formula	symmetry	system	method	surface formation energy [J/m^2]
tetragonal Pt₅AlP	P4/mmm	(0 0 1) face, top layer half a plane of P, then 2 Pt	r²SCAN	1.4